Calculations on IrAl (Pm-3m, No. 221) (Ir-rich by 0.2 at.%) with PBEsol + dilute-defect thermodynamics (remark: the same calculation in r2SCAN missed its lab check on diffusion in compounds; pairs of vacancies form at almost no cost in this crystal; a lower path may exist) yield an effective activation energy at 300 °C of diffusion by the divacancy, formation plus migration of 3.34 eV and an effective activation energy at 300 °C of diffusion by the Al interstitial, formation plus migration of 9.00 eV.
Calculations on Al3V (I4/mmm, No. 139) (Al-rich by 0.2 at.%, D0_22 phase) with r2SCAN + dilute-defect thermodynamics (remark: this method missed its lab check on diffusion in compounds; a lower path may exist; uses lower magnetic states in which it wasn't relaxed) yield an effective activation energy at 300 °C of diffusion by the divacancy, formation plus migration (along c) of 4.88 eV, an effective activation energy at 300 °C of diffusion by the Al interstitial, formation plus migration (along c) of 5.93 eV and an effective activation energy at 300 °C of diffusion by the V interstitial, formation plus migration (along c) of 8.69 eV.